formula	space group	case	measured	functional	calculated direct gap E_g,dir [eV]
InGaO3	Cm	-	InGaO3 (β-Ga2O3 type, C2/m): band gap 3.3 eV (approximate)	DFT-PBE	1.548
LuScSi2O7	C2	+1.6% biaxial strain in the (010) plane, other dimensions held	-	DFT-PBEsol	4.741
SnFe2PbO6	R3, No. 146	-	-	DFT-PBEsol	0.409
AgCaAs	P6_3/mmc, No. 194	-	-	HSEsol	0.237